DFT results

At the PBEsol on r²SCAN geometries level, Ni diffusion by exchange with a vacancy in cubic AuAl2 (gold dialuminide) (Fm-3m, No. 225) (on Al's site, paired with a vacancy of Al, rich limits set by the pure elements or spontaneous vacancies, ignoring other compounds) (remark: the same calculation in r2SCAN missed its lab check; an upper bound; diffusion in real samples may be far faster) shows an activation energy of diffusion with equilibrium vacancies (Au-rich) of 1.90 eV and an activation energy of diffusion with equilibrium vacancies (Al-rich) of 2.57 eV.